DFT results

a Si vacancy near the interface of Al2O3 on 4H-SiC(0001), 1.4 Å into the 4H-SiC from interface 2, the C face, (000-1), of 4H-SiC against Al2O3, at a site bonded to 4 C by r2SCAN meta-GGA (remark: one site in one model; shallow levels aren't counted; the defect moves or rebonds away from this site; includes a wider rearrangement of the stack) -> stable charge with the Fermi level at the VBM of 4H-SiC 2 e, stable charge with the Fermi level at the CBM of 4H-SiC 0.00 e
interstitial H near the interface of SiO2 on 4H-SiC(11-20), 4.3 Å into the amorphous SiO2 from interface 1, bonded to 1 O at charge +1, bonded to 1 Si at charge -1 by r2SCAN meta-GGA (remark: one site in one model; shallow levels aren't counted) -> stable charge with the Fermi level at the VBM of 4H-SiC 1 e, stable charge with the Fermi level at the CBM of 4H-SiC -1 e